DFT results

With BEEF-vdW, we obtain for Co3Ru3TaTi in Pm (remark: doubtful: it includes the strain energy of another functional's geometry) a ΔE_mix vs. Pmm2 TaTiCo6 and Pmm2 TaTiRu6 of 16.66 meV/atom.